When the reaction O-H* + O-Zr(OH)3* → (O)2Zr(OH)2* + H2O (condensation; following O-H* + ZrCl4 → O-ZrCl3* + HCl and then O-ZrCl3* + H2O → O-ZrCl2(OH)* + HCl and then O-ZrCl2(OH)* + H2O → O-ZrCl(OH)2* + HCl and then O-ZrCl(OH)2* + H2O → O-Zr(OH)3* + HCl; the grafted Zr is bonded to one O and two OH of the surface) on hydroxylated α-Al$_{2}$O$_{3}$(0001) (15.3 bridging OH nm⁻²) (slab area 1.37 nm² per cell) is calculated with r²SCAN+rVV10, the TS bond length of the new H-O bond is 1.21 Å, the saddle-point distance R(O···H) of the bond broken in the reaction is 1.22 Å, the saddle-point distance R(Zr···O) of the bond broken in the reaction is 2.19 Å and the lower bound for the imaginary frequency ν‡ at the saddle point is 723 cm⁻¹.
We ran r²SCAN+rVV10 on the reaction OH* + tBuOH → OtBu* + H2O (surface group's replacement) on OH-terminated β-Ga$_{2}$O$_{3}$(010) with 5.8 terminal OH/nm² plus 5.8 bridging OH/nm² (periodic surface cell, 1.37 nm²) and found that its transition-state interatomic distance of the H–O bond made in the reaction is 1.11 Å, its transition-state interatomic distance of the Ga–O bond made in the reaction is 1.95 Å, its R(O-H) in the transition-state geometry, bond broken is 1.31 Å, its R(Ga-O) in the transition-state geometry, bond broken is 2.23 Å and its lower bound on the imaginary vibrational wavenumber of the transition state is 282 cm⁻¹.